First-principles data

formula, space group, system, theory, remark, result
Ta4Pd, Fmmm, "(010) surface, 4.5 Å film", r2SCAN, -, mean density of states in a window of roughly ±0.2 eV centred on EF 0.899 states/eV per atom
Sn₄Pt₂Mn, "R3̄m, No. 166", -, LDA, -, mean density of states in a window of roughly ±0.2 eV centred on EF 0.386 states/eV per atom; spin polarization near EF -12.52 %; maximum local spin moment 3.705 μ_B
Y3PdAg2, P4/mmm, "(110) surface, 7.5 Å film", HSEsol, -, mean density of states in a window of roughly ±0.2 eV centred on EF 0.683 states/eV per atom
NiHfGe, "P6₃mc, No. 186", -, WC, -, mean density of states in a window of roughly ±0.2 eV centred on EF 0.244 states/eV per atom
CuNiLa₂Ge₂(112̄0) surface, "P6̄m2, No. 187", 6.2 Å film, r2SCAN+rVV10, -, mean density of states in a window of roughly ±0.2 eV centred on EF 0.805 states/eV per atom
MgZrAl, -, "(10-10) film, about 14 Å thick (on the ordered crystal's own axes)", HISS, "doubtful: the average over energy may be far from the value at the Fermi level itself, and can even change the other way", mean density of states in a window of roughly ±0.2 eV centred on EF 0.636 states/eV per atom
Sn₂Ru(100) surface, "I4/mcm, No. 140", 12.7 Å film, r2SCAN, -, mean density of states in a window of roughly ±0.2 eV centred on EF 0.683 states/eV per atom
MgNi2Si2, -, "(100) film, about 11 Å thick (on the ordered crystal's own axes), with In for the outermost Mg", PBEsol, -, mean density of states in a window of roughly ±0.2 eV centred on EF 0.448 states/eV per atom
InAuZr(101̄0) surface, "P6̄2m, No. 189", 6.2 Å film, BEEF-vdW, -, mean density of states in a window of roughly ±0.2 eV centred on EF 1.092 states/eV per atom
BaY3Ru, Pmma, "(001) surface, 13.3 Å film", BLYP, -, mean density of states in a window of roughly ±0.2 eV centred on EF 1.147 states/eV per atom
La3In2Ga2, C2/m, "(010) surface, 10.4 Å film", HSE12, -, mean density of states in a window of roughly ±0.2 eV centred on EF 0.572 states/eV per atom
Co2AgAl3, P4/mmm, "(110) surface, 4.0 Å film", MS-PBEl, -, mean density of states in a window of roughly ±0.2 eV centred on EF 0.432 states/eV per atom; spin polarization near EF -12.45 %; maximum local spin moment 1.155 μ_B
Cu₂Au₄Ba₃, "C2/m, No. 12", -, LDA, -, mean density of states in a window of roughly ±0.2 eV centred on EF 0.388 states/eV per atom
AlNiP, -, "thin film exposing the (110) face, about 12 Å thick (on the ordered crystal's own axes), with Ga for the outermost Al", SOGGA, -, mean density of states in a window of roughly ±0.2 eV centred on EF 0.302 states/eV per atom
Sc3GeS2, P-3m1, -, r2SCAN, -, mean density of states in a window of roughly ±0.2 eV centred on EF 0.350 states/eV per atom
YScGe2, Pmc21, "(110) surface, 9.4 Å film", optB86b-vdW, -, mean density of states in a window of roughly ±0.2 eV centred on EF 0.488 states/eV per atom